First-principles data

Ru3FeLa4As4O4 (space group P-42m) by DFT (r2SCAN) => elastic constant (C11) 214 GPa, elastic constant (C12) 58.5 GPa, elastic constant (C13) 68.3 GPa, elastic constant (C33) 117 GPa, elastic constant (C44) 44.1 GPa, elastic constant (C66) 62.2 GPa
Cu2InSnSe4 (copper indium tin selenide) (space group I-42m) by r²SCAN+rVV10 => interband ε2 (3 eV) 5.5, interband ε2 (5 eV) 9.0
ordered Ta0.8Nb0.2Mn (space group P4/mmm) by DFT (r2SCAN) => formation energy -0.10 eV/atom
Pd4Au5 intermetallic (space group Immm) by DFT (r2SCAN) => mean Bader basin volume (Pd) 15.2 Å³, mean Bader basin volume (Au) 17.2 Å³
C16H12ClFN2 (space group P-1) by r²SCAN+rVV10 => nearest neighbours (H–N) 1.01 Å, nearest neighbours (C–H) 1.08 Å, nearest neighbours (C–N) 1.30 Å, nearest neighbours (C–F) 1.36 Å, nearest neighbours (C–C) 1.37 Å, nearest neighbours (C–Cl) 1.75 Å
CaMg3Ta2N6 (calcium magnesium tantalum nitride) (space group C2/m) by r²SCAN + spin-orbit coupling => r2SCAN gap with the coupling 1.17 eV
Pd3PtS4 (palladium platinum sulfide) (space group P4_2/m) by DFT (r2SCAN) => field gradient Vzz (S) -4.81 ×10²¹ V/m², field gradient's asymmetry (S) 0.27, quadrupole coupling size (S) 8.07 MHz, highest NQR line (S) 4.08 MHz
Tl2AgCuI4 (space group I-42m) by r²SCAN+rVV10 => theoretical least direct gap with spin-orbit coupling 1.09 eV